Computed values

[OFR2] AlMn [Pm-3m]: calculated band gap = 0.0 eV
[r2SCAN meta-GGA] Co2NiGe2 [Pmma], indium substituting for germanium (9-fold site), on 1 of 12 sublattice sites: lattice constant a = 4.959 angstrom, b = 3.761 angstrom, c = 6.673 angstrom, doped-site bond distance d_avg, averaged over the 9 nearest neighbours = 2.590 angstrom, relative change in volume per atom = 1.735 %
[SevenNet-l3i5 (machine-learned potential)] Mn4YSi2 [Cmmm]: G_H = 44.68 GPa, Hill-averaged Young's modulus = 119.8 GPa, polycrystalline Poisson's ratio ν (Hill average) = 0.340, longitudinal wave speed c_L in a polycrystal = 5.440 km s⁻¹, v_t (polycrystal) = 2.677 km s⁻¹, Debye characteristic temperature from elastic data = 372.3 K
[optB88-vdW] LaPO4 [P21/c], chlorine substituting for oxygen (site 2 of 4), on 1 of 16 sublattice sites: net μ_spin per cell = 1 μB, largest local magnetic moment (spin contribution) = 0.249 μB
[r2SCAN+rVV10] PdTe(11-20) surface [R3m], 22.1 Å thin film: density of states within about 0.2 eV of the Fermi energy = 0.383 states/eV per atom
[MACE-MPA-0+D3(BJ) (machine-learned potential)] double perovskite NbAlCa2O6, neutral oxygen vacancy (site 1 of 3), 40-atom host supercell, chemical potentials taken from the elemental phases: defect formation energy = 6.0 eV
[HSE06 hybrid DFT] Al5Sc4Mg(110) surface [P4/mmm], 8.9 Å thin film: work function Φ = 3.7 eV
[DFT-LDA] ZnMg2O3(010) surface [Ama2], 4.0 Å thin film (remark: doubtful: it includes the strain energy of another functional's geometry): specific surface energy = 1.0 J m-2
[r2SCAN meta-GGA] CaTl2O4 [Cmcm], neutral Tl vacancy, 42-atom cell: calculated highest occupied to lowest unoccupied eigenvalue gap = 0.000 eV
[vdW-DF-C09] GaPdMg [I4mm], neutral palladium on the gallium site, 27-atom host supercell, chemical potentials taken from the elemental phases (remark: doubtful: it includes the strain energy of another functional's geometry): defect formation energy = -0.2 eV
[DFT-LDA] GaInSe3 [P21/m], two-dimensional structure, thickness of 3 layers (remark: doubtful): EA = 4.7 eV
[r2SCAN meta-GGA] Pb2O3(001) surface [P21/c], 7.2 Å thin film: EA = 4.4 eV
[LMBJ] FeF2 [Pa-3]: largest local magnetic moment (spin contribution) = 3.814 μB [experimental value: FeF2 (P42/mnm): ordered moment = 4 μB (for Fe, 23 K)]
[PBEsol+DMFT] Co5Fe3 [P3m1]: largest paramagnetic-state d-shell local moment at long times = 1.649 μB, instantaneous d-shell moment (maximum over sites) = 2.341 μB
[r2SCAN meta-GGA] Ga8P7As [R3], neutral As-on-Ga antisite (site 3 of 4), 32-atom cell, from the pure elements: defect formation energy = 1.6 eV
[r2SCAN meta-GGA] Pd2PtGe4(11-20) surface [R-3m], 9.8 Å thin film: specific surface energy = 1.0 J m-2